First-principles data

We ran r²SCAN+rVV10 on Pca2₁ ZrO2 with Mg on 6.25% and Nb on 12.5% of the cation sites (mechanically free, single SQS configuration Zr26Nb4Mg2O64, uniform polarization flip, spacer layers turn polar and polar layers turn into spacers) (remark: not checked against measurements) and found that its energy of the switched state relative to the initial state, with the dopant sites unchanged is 0.7 meV per formula unit and its P_s along c (ΔP/2) is 52.7 μC/cm².

When Pca2₁ HfO2 with Si on 3.12% and Ce on 3.12% of the cation sites (mechanically free, single SQS configuration Hf30SiCeO64, uniform polarization flip, spacer layers turn polar and polar layers turn into spacers) is calculated with LDA (remark: not checked against measurements), the energy of the switched state relative to the initial state, with the dopant sites unchanged is 2.4 meV per formula unit and the P_s along c (ΔP/2) is 51.2 μC/cm².

When Pca2₁ HfO2 with Ca on 3.12% and W on 3.12% of the cation sites (zero pressure, single Hf30CaWO64 SQS realization, uniform (no nucleation or domain walls) switching through the tetragonal phase) is calculated with r²SCAN+rVV10 (remark: not checked against measurements), the energy of the switched state relative to the initial state, with the dopant sites unchanged is -3.5 meV per formula unit and the P_s along c (ΔP/2) is 53.4 μC/cm².

We ran r²SCAN+rVV10 on Pca2₁ HfO2 with Sr on 6.25% and W on 6.25% of the cation sites (mechanically free, single SQS configuration Hf28Sr2W2O64, uniform polarization flip, spacer layers turn polar and polar layers turn into spacers) (remark: not checked against measurements) and found that its energy of the switched state relative to the initial state, with the dopant sites unchanged is -6.9 meV per formula unit and its P_s along c (ΔP/2) is 52.8 μC/cm².

When Sn-doped polar orthorhombic HfO2 (Pca2₁) with Sn on 6.25% of cation sites (film orientation (111), biaxial strain -2%, one Hf30Sn2O64 SQS, switching path: uniform, polar ↔ spacer layer swap) is calculated with r²SCAN+rVV10 (remark: not checked against measurements), the energy of the switched state relative to the initial state, with the dopant sites unchanged is 0.0 meV per formula unit, the P_s along c (ΔP/2) is 57.3 μC/cm² and the out-of-plane spontaneous polarization is 34.2 μC/cm².